We ran r2SCAN+rVV10 on a free-standing ZrO2 slab (parent phase: polar orthorhombic Pca21, orientation: (111), cation layers: 8) (polar axis [001], positive face: F⁻ added, negative face: O → F, 1 each per 46 Å²) (remark: not checked against measurements) and found that its mean d(M–F_2c) at the P⁻ surface is 2.19 Å, its mean Bader charge on F atoms coordinated to 2 cations on the negatively poled surface is -0.79 e, its mean d(M–O_2c) at the P⁻ surface is 2.00 Å, its mean Bader charge on O atoms coordinated to 2 cations on the negatively poled surface is -1.27 e, its mean d(M–O_3c) at the P⁻ surface is 2.16 Å and its mean Bader charge on O atoms coordinated to 3 cations on the negatively poled surface is -1.33 e.